{"formula": "Pd2LaSi", "sg": "Cmcm", "xc": "r2SCAN", "reflectance (450 nm) [%]": 46, "reflectance (550 nm) [%]": 41, "reflectance (633 nm) [%]": 48, "reflectance (650 nm) [%]": 49}
{"formula": "CrW3V2", "sg": "Cmmm", "xc": "r2SCAN", "reflectance (450 nm) [%]": 56, "reflectance (550 nm) [%]": 57, "reflectance (633 nm) [%]": 55, "reflectance (650 nm) [%]": 55}
{"formula": "AuCu5", "sg": "P4/mmm", "xc": "r2SCAN", "reflectance (450 nm) [%]": 59, "reflectance (550 nm) [%]": 66, "reflectance (633 nm) [%]": 70, "reflectance (650 nm) [%]": 72}
{"formula": "Zn16PdSc2", "sg": "R3m", "xc": "r2SCAN", "reflectance (450 nm) [%]": 57, "reflectance (550 nm) [%]": 54, "reflectance (633 nm) [%]": 54, "reflectance (650 nm) [%]": 55}
{"formula": "Sn5MgCa", "sg": "Cmmm", "xc": "r2SCAN", "reflectance (450 nm) [%]": 77, "reflectance (550 nm) [%]": 78, "reflectance (633 nm) [%]": 75, "reflectance (650 nm) [%]": 75}
{"formula": "AuCu4Pd3", "sg": "P4/mmm", "xc": "r2SCAN", "reflectance (450 nm) [%]": 56, "reflectance (550 nm) [%]": 61, "reflectance (633 nm) [%]": 65, "reflectance (650 nm) [%]": 66}
{"formula": "YIr2Si", "sg": "I41/amd", "xc": "r2SCAN", "reflectance (450 nm) [%]": 54, "reflectance (550 nm) [%]": 51, "reflectance (633 nm) [%]": 54, "reflectance (650 nm) [%]": 55}
{"formula": "Tc4LaGe2", "sg": "Cmmm", "xc": "r2SCAN", "reflectance (450 nm) [%]": 57, "reflectance (550 nm) [%]": 54, "reflectance (633 nm) [%]": 51, "reflectance (650 nm) [%]": 51}